## a free-standing (11-20) film of 7 cation layers cut from hexagonal (P-3m1) La2O3, indexed on a 3.9 × 3.9 × 6.1 Å cell, bare
r2SCAN+rVV10 results
remark: not checked against measurements
modulus of the in-plane polar displacement uIP (cations relative to anions, slab centre): 0.041 Å
magnitude of the relative cation–anion displacement along the surface normal in the middle of the slab: 0.000 Å